crystal; symmetry; case; method; remark; result; experimental value
TiAsTe4; P2/m; -; BEEF-vdW; -; "optical reflectance for 589 nm light 39.24 %; n at 589 nm 3.341; k at 589 nm 1.775; n at 193 nm 1.511; k at 193 nm 1.030"; -
Au6InSn; Cmmm; -; rSCAN; -; "optical reflectance for 589 nm light 74.30 %; n at 589 nm 1.683; k at 589 nm 4.359; n at 193 nm 1.180; k at 193 nm 1.763"; -
CaCu3O4; Pm-3n; -; DFT (PBEsol); -; "optical reflectance for 589 nm light 22.96 %; n at 589 nm 1.590; k at 589 nm 1.244; n at 193 nm 1.508; k at 193 nm 1.035"; -
MnFe4Co4Ni; P4mm; -; DFT (PBEsol); -; "optical reflectance for 589 nm light 67.30 %; n at 589 nm 3.130; k at 589 nm 4.607; n at 193 nm 1.181; k at 193 nm 1.889"; -
Ruddlesden-Popper Ba2SnO4; I4/mmm; +2% uniaxial strain along [110]; HSE06+BSE; -; "optical reflectance for 589 nm light 13.13 %; n at 589 nm 2.137"; -
Cu2SiSe3; Cm; -; DFT (PBEsol); doubtful: it relaxed to a cell whose proportions differ from the given one's by over 8%; "optical reflectance for 589 nm light 33.11 %; n at 589 nm 3.431; k at 589 nm 0.941; n at 193 nm 2.225; k at 193 nm 2.004"; -
SnSi6C3Ge4; Cm; -; DFT (PBEsol); -; "optical reflectance for 589 nm light 54.71 %; k at 193 nm 2.418"; -
AuAlSnSe4; C2; C2 site ordering; r2SCAN meta-GGA; -; "optical reflectance for 589 nm light 28.36 %; n at 589 nm 3.176; k at 589 nm 0.541; n at 193 nm 2.106; k at 193 nm 1.793"; -
Zr2Co2Li; Immm; -3% uniaxial strain parallel to [010]; DFT (PBEsol); -; "optical reflectance for 589 nm light 53.67 %; n at 589 nm 3.287; k at 589 nm 3.162; n at 193 nm 0.751; k at 193 nm 2.102"; -
W3MoMn8; P3m1; -; OFR2; -; "optical reflectance for 589 nm light 63.28 %; n at 589 nm 3.135; k at 589 nm 4.129; n at 193 nm 1.006; k at 193 nm 2.735"; -
PdIn2F5; P4/mmm; biaxially strained by +1% in the (001) plane; r2SCAN meta-GGA; doubtful: the k-mesh, or the interpolation on it, may be too coarse; "optical reflectance for 589 nm light 3.434 %; n at 589 nm 1.433; k at 589 nm 0.129"; -
CdHg3STe3; Pmm2; -; DFT (PBEsol); -; "optical reflectance for 589 nm light 37.20 %; n at 589 nm 3.265; k at 589 nm 1.614; n at 193 nm 1.430; k at 193 nm 2.167"; -
MgCd2SnSe4; Imm2; -; rev-vdW-DF2; -; "optical reflectance for 589 nm light 38.63 %; n at 589 nm 3.662; k at 589 nm 1.461; n at 193 nm 1.198; k at 193 nm 1.784"; -
RhCo3Ag3Au; P-4m2; on the lattice of RhCo3Ag3Cu; r2SCAN meta-GGA; doubtful: it relaxed to a cell whose proportions differ from the given one's by over 8%; "optical reflectance for 589 nm light 63.96 %; n at 589 nm 2.202; k at 589 nm 3.767; n at 193 nm 1.311; k at 193 nm 1.449"; -
VMo3; Fm-3m; P = 5 GPa; DFT-LDA; -; "optical reflectance for 589 nm light 61.98 %; n at 589 nm 4.021; k at 589 nm 4.134; n at 193 nm 0.709; k at 193 nm 3.050"; -
CdZnTe2; Amm2; -; OFR2; -; "optical reflectance for 589 nm light 39.13 %; n at 589 nm 4.131; k at 589 nm 0.905; n at 193 nm 1.359; k at 193 nm 2.140"; -
manganese disulphide (MnS2); Fmm2; -; r2SCAN+D3(BJ); -; "optical reflectance for 589 nm light 29.44 %; n at 589 nm 2.840; k at 589 nm 1.164; n at 193 nm 1.411; k at 193 nm 1.253"; MnS2 (hauerite, Pa-3): refractive index = 2.58 (at 910 nm)
Mg3YTe4; Cmmm; biaxially strained by +3% in the (001) plane; DFT-LDA; -; "optical reflectance for 589 nm light 27.83 %; n at 589 nm 3.205; k at 589 nm 0.286; n at 193 nm 1.178; k at 193 nm 2.207"; -
K2PdTe2; Cmc2_1; -; r2SCAN meta-GGA; doubtful; "optical reflectance for 589 nm light 42.42 %; k at 589 nm 2.261"; -
ScPtNS; P4/mmm; -; revTPSS; doubtful; "optical reflectance for 589 nm light 49.52 %; k at 589 nm 2.553"; -
zinc-blende ZnO; -; +3.38% shear, axes [110] and [001]; DFT (PBEsol); -; "optical reflectance for 589 nm light 14.47 %; n at 589 nm 2.107; k at 589 nm 0.448; n at 193 nm 2.057; k at 193 nm 0.611"; unstrained ZnO (wurtzite, P63mc): refractive index = 2 (300 K)
Co3Pt2PdNi2; Pmmm; +2.4% uniaxial strain parallel to [001]; r2SCAN meta-GGA; -; "optical reflectance for 589 nm light 68.82 %; n at 589 nm 2.654; n at 193 nm 1.167; k at 193 nm 1.640"; -
PtTl2F6; P-3m1; -1.5% uniaxial strain parallel to [1-100]; DFT (PBEsol); -; "optical reflectance for 589 nm light 14.03 %; n at 589 nm 2.198; k at 589 nm 0.003; n at 193 nm 2.669; k at 193 nm 1.090"; -
InSc2CSn; P4/mmm; -; DFT (PBEsol); -; "optical reflectance for 589 nm light 52.95 %; n at 589 nm 3.312; k at 589 nm 3.092; n at 193 nm 1.241; k at 193 nm 1.907"; -